First-principles data

Within strained cells' levels (r²SCAN, without spin-orbit coupling), BaYAgTe3 in No. 63 is found to have an electron deformation potential of 1.5 eV.
Within strained cells' levels (r²SCAN, without spin-orbit coupling), copper barium tin selenide in No. 40 is found to have an electron deformation potential of 2.4 eV.
Within strained cells' levels (r²SCAN, without spin-orbit coupling), InAlSb2 in P-4m2 is found to have an electron deformation potential of 7.0 eV.
RbMg4P3 in No. 123 was studied in strained cells' levels (r²SCAN, without spin-orbit coupling), where its electron deformation potential equals 2.8 eV.
Within strained cells' levels (r²SCAN, without spin-orbit coupling), alpha-germanium monosulfide is found to have an electron deformation potential of 3.7 eV.
La3Cu3Sb4 in No. 220 was studied in strained cells' levels (r²SCAN, without spin-orbit coupling), where its electron deformation potential equals 1.6 eV.
Within strained cells' levels (r²SCAN, without spin-orbit coupling), ordered Hg0.2Cd0.8Se in No. 160 is found to have an electron deformation potential of 4.3 eV.
Within strained cells' levels (r²SCAN, without spin-orbit coupling), Ca2BiF in No. 63 (temperature: 900, bands: hse06, carriers: electrons, doping: 19) is found to have an electron deformation potential of 2.3 eV.
Sr2La2O5 in C2/c (temperature: 600, bands: hse06, carriers: electrons, doping: 19) was studied in strained cells' levels (r²SCAN, without spin-orbit coupling), where its electron deformation potential equals 3.5 eV.
Within strained cells' levels (r²SCAN, without spin-orbit coupling), rocksalt cadmium sulphide is found to have an electron deformation potential of 3.0 eV.
Within strained cells' levels (r²SCAN, without spin-orbit coupling), Ca3SnF2 in No. 63 is found to have an electron deformation potential of 1.4 eV.
CuGa3As2Se2 in No. 115 was studied in strained cells' levels (r²SCAN, without spin-orbit coupling), where its electron deformation potential equals 6.9 eV.
Within strained cells' levels (r²SCAN, without spin-orbit coupling), ZnBe2Te3 in No. 9 is found to have an electron deformation potential of 2.0 eV.
wurtzite-stannite Cu2MgSiS4 was studied in strained cells' levels (r²SCAN, without spin-orbit coupling), where its electron deformation potential equals 4.9 eV.
Within strained cells' levels (r²SCAN, without spin-orbit coupling), ZnHfN2 in No. 156 is found to have an electron deformation potential of 2.4 eV.
Within strained cells' levels (r²SCAN, without spin-orbit coupling), Ba3In2P4 in No. 15 is found to have an electron deformation potential of 2.0 eV.